Calculated properties

With r²SCAN+SOC, we obtain for Ca6As3O2 (space group I4/mmm) a DOS near E$_{F}$ (about ±0.4 eV) of 0.506 states/eV per atom. With PBEsol, we obtain for FeCo$_{2}$Ni$_{4}$ (space group Cm, monoclinic) a DOS near E$_{F}$ (about ±0.4 eV) of 1.164 states/eV per atom, a spin polarization near the Fermi level of -56.75 % and a largest local spin magnetic moment μ$_{spin}$ of 2.425 μB. Calculations on In$_{3}$Cu$_{2}$Co$_{2}$Sb$_{3}$ (space group P3m1, trigonal) with vdW-DF-cx yield a DOS near E$_{F}$ (about ±0.4 eV) of 0.494 states/eV per atom. With rVV10, we obtain for a neutral S-site vacancy (V$_{S}$) (site 2 of 3) in TaSnS$_{3}$Se (space group P3m1, trigonal) (supercell of 24 atoms) (remark: doubtful) a DOS near E$_{F}$ (about ±0.4 eV) of 0.347 states/eV per atom. With LDA, we obtain for a neutral Hf vacancy in HfZrGe2As2 (space group P4mm) (24-atom cell) a DOS near E$_{F}$ (about ±0.4 eV) of 0.483 states/eV per atom. Calculations on MoW$_{4}$Al (space group C2/m, monoclinic) with PBEsol yield a DOS near E$_{F}$ (about ±0.4 eV) of 0.576 states/eV per atom, a modulus of rigidity (Hill average) of 120.0 GPa, a polycrystalline Young's modulus (Hill) of 312.7 GPa, a highest Γ-point phonon frequency of the simulation cell of 326.2 cm-1, an enthalpy of mixing ΔH$_{mix}$ from the C2/m end members Mo$_{5}$Al and W$_{5}$Al of 20.50 meV/atom and an isotropic Poisson ratio (VRH) of 0.303. Calculations on Y$_{4}$Sb$_{3}$Te (space group Cmmm, orthorhombic) with r²SCAN yield a DOS near E$_{F}$ (about ±0.4 eV) of 0.263 states/eV per atom. With LDA, we obtain for a neutral Mg vacancy (next to 10 Mg and 2 Y) in Mg14YSn (space group P-6m2) (32-atom cell) a DOS near E$_{F}$ (about ±0.4 eV) of 0.540 states/eV per atom. Calculations on Sn$_{4}$Bi$_{2}$P (space group R$\bar{3}$m, rhombohedral) with PBEsol yield a DOS near E$_{F}$ (about ±0.4 eV) of 0.449 states/eV per atom. With PBEsol, we obtain for Hf$_{5}$IrGa$_{2}$ (space group Fmmm, orthorhombic) a DOS near E$_{F}$ (about ±0.4 eV) of 1.003 states/eV per atom. With PBEsol, we obtain for Fr$_{2}$TaCl$_{6}$ (space group Fm$\bar{3}$m, cubic) a DOS near E$_{F}$ (about ±0.4 eV) of 0.808 states/eV per atom. Calculations on Zr$_{4}$Ta$_{4}$Se$_{15}$S (space group P3m1, trigonal) with r²SCAN+D3(BJ) yield a DOS near E$_{F}$ (about ±0.4 eV) of 0.355 states/eV per atom. With HSE06, we obtain for substitutional Mn on the Mo site (Mn$_{Mo}$) (8-fold site) in TaMo$_{4}$ (space group I4/mmm, tetragonal) (1 of 20 replaced) a DOS near E$_{F}$ (about ±0.4 eV) of 0.387 states/eV per atom, a spin polarization near the Fermi level of 12.32 %, a total magnetization of the cell of 2.369 μB and a largest local spin magnetic moment μ$_{spin}$ of 3.891 μB. Calculations on a neutral Cu-site vacancy (V$_{Cu}$) (site 1 of 7) in Cu$_{14}$ZnGe (space group Amm2, orthorhombic) (supercell of 48 atoms) with r²SCAN yield a DOS near E$_{F}$ (about ±0.4 eV) of 0.302 states/eV per atom. With WC, we obtain for substitutional Cu on the Fe site (Cu$_{Fe}$) in SrFe$_{2}$In$_{3}$ (space group Cmcm, orthorhombic) (1 of 8 replaced) (remark: not the ground state) a DOS near E$_{F}$ (about ±0.4 eV) of 0.845 states/eV per atom, a spin polarization near the Fermi level of -50.77 %, a total magnetization of the cell of 17.13 μB and a largest local spin magnetic moment μ$_{spin}$ of 2.608 μB. Calculations on a neutral Si antisite on the Au site (Si$_{Au}$) (site 4 of 4) in Ca$_{3}$Au$_{8}$Si$_{3}$ (space group P$\bar{1}$, triclinic) (supercell of 28 atoms) with PBEsol yield a DOS near E$_{F}$ (about ±0.4 eV) of 0.356 states/eV per atom. With optB88-vdW, we obtain for neutral interstitial N (N$_{i}$) in HfTa$_{5}$C$_{5}$ (space group C2/m, monoclinic) (supercell of 33 atoms) a DOS near E$_{F}$ (about ±0.4 eV) of 0.310 states/eV per atom. Calculations on WCr$_{2}$ (space group Fd$\bar{3}$m, cubic) with AM05 yield a DOS near E$_{F}$ (about ±0.4 eV) of 1.308 states/eV per atom. Calculations on Y$_{12}$SiGeTe$_{6}$Se$_{4}$ (space group C2/m, monoclinic) with r²SCAN yield a DOS near E$_{F}$ (about ±0.4 eV) of 0.393 states/eV per atom and an enthalpy of mixing ΔH$_{mix}$ from the C2/m end members Y$_{6}$SiTe$_{3}$Se$_{2}$ and Y$_{6}$GeTe$_{3}$Se$_{2}$ of -0.150 meV/atom. With PBEsol, we obtain for monoclinic Sr2SnRuO6 (space group C2/m, #12) a DOS near E$_{F}$ (about ±0.4 eV) of 0.363 states/eV per atom, a spin polarization near the Fermi level of -86.50 %, a largest local spin magnetic moment μ$_{spin}$ of 1.241 μB and an enthalpy of mixing ΔH$_{mix}$ from the Imma end members SrSnO$_{3}$ and SrRuO$_{3}$ of 52.76 meV/atom. With PBEsol, we obtain for substitutional Se on the Te site (Se$_{Te}$) in Sc$_{2}$SbTe (space group P4/mmm, tetragonal) (1 of 8 replaced) a DOS near E$_{F}$ (about ±0.4 eV) of 0.463 states/eV per atom. With HSE06, we obtain for Hf$_{2}$AgS$_{4}$ (space group Fd$\bar{3}$m, cubic) a DOS near E$_{F}$ (about ±0.4 eV) of 0.339 states/eV per atom, a modulus of rigidity (Hill average) of 21.66 GPa, a polycrystalline Young's modulus (Hill) of 59.80 GPa, a C$_{11}$ of 104.7 GPa, a C$_{12}$ of 72.31 GPa and a C$_{44}$ of 26.31 GPa. Calculations on a substitutional Au atom (Au$_{Ru}$) in hexagonal close-packed ruthenium metal (1 of 36 replaced) with r²SCAN yield a DOS near E$_{F}$ (about ±0.4 eV) of 0.768 states/eV per atom. Calculations on a sheet of InSbTe2 with r²SCAN (remark: doubtful) yield a DOS near E$_{F}$ (about ±0.4 eV) of 0.288 states/eV per atom.